According to DFT (r2SCAN), Sr2AgSb (space group R-3m, rhombohedral) (remark: without LO-TO splitting) has a highest-frequency Γ mode without LO–TO splitting of 117 cm-1.

At the PET-MAD-S 1.6 (machine-learned potential) level, ScNbO4 (space group Cmc21) (remark: without LO-TO splitting) shows a highest-frequency Γ mode without LO–TO splitting of 921 cm-1.

At the PET-OMat-S (machine-learned potential) level, ScZrCoZn (space group P4mm, tetragonal) (remark: without LO-TO splitting) shows a highest-frequency Γ mode without LO–TO splitting of 235 cm-1.

At the SevenNet-0 (machine-learned potential) level, MgSc2SeS2Te (space group P1, triclinic) (remark: without LO-TO splitting) shows a highest-frequency Γ mode without LO–TO splitting of 295 cm-1.

At the SevenNet-l3i5+D3(BJ) (machine-learned potential) level, AgGa4AlS8 (space group P-42m) (on the lattice of AgGa4AlSe8) (remark: without LO-TO splitting) shows a highest-frequency Γ mode without LO–TO splitting of 422 cm-1.

At the hybrid DFT (HSE06) level, KAu2PSe4 (space group I222, orthorhombic) (pressurized to 6 GPa) (remark: without LO-TO splitting) shows a highest-frequency Γ mode without LO–TO splitting of 460 cm-1.

According to DFT (PBEsol), CaZnOS (space group P6_3mc, hexagonal) (-0.75% uniaxial strain parallel to [11-20]) (remark: without LO-TO splitting) has a highest-frequency Γ mode without LO–TO splitting of 606 cm-1.

At the PET-OMAD-S (machine-learned potential) level, In2Ga3As2Sb3 (space group R3m) (-0.5% biaxial strain in the (10-10) plane) (remark: without LO-TO splitting) shows a highest-frequency Γ mode without LO–TO splitting of 244 cm-1.